Simulation summary

Ru_Mo + H adatom pair in a suspended 2H-MoS2 monolayer was studied in rev-vdW-DF2 (remark: a lower bound, as the guest's own compounds aren't counted; not checked against measurements), where its formation energy when neutral (Mo-rich, with Ru from hcp Ru and H from H2 gas) equals 3.23 eV and its formation energy when neutral (S-rich, with Ru from hcp Ru and H from H2 gas) equals 0.55 eV.

Within rev-vdW-DF2, the Te_S/V_S complex (vacancy on the opposite side of the layer) in free-standing monolayer 2H-WS2 (remark: not checked against measurements) is found to have a formation energy when neutral (from solid Te and α-S) of 4.39 eV.